DFT results

PBEsol on HSE06 geometries predicts that interstitial H (charge -1; 2.8 Å into the amorphous Al2O3 from the interface at the Si face (0001) of 4H-SiC; nearest its centre are H at 0.0 Å, Al at 1.8 Å and Al at 1.8 Å) in a stack of Al$_{2}$O$_{3}$ film on (0001)-oriented 4H-SiC (remark: atoms' shifts narrowly missed their lab check; one small model of the interface; includes a wider rearrangement of the stack; atoms move off their sites) has a defect-induced Al 2p BE shift in the initial-state approximation (one atom, 3.5 Å from the defect center) of 0.25 eV, an initial-state O 1s core-electron binding energy shift (ΔCEBE) induced by the defect on one atom lying 3.6 Å from its centre, the lower in value of 2 classes at that radius of -0.68 eV and an initial-state ΔBE(O 1s) due to the defect (single atom, higher ΔBE of 2 site types 3.6 Å from defect center) of -0.50 eV.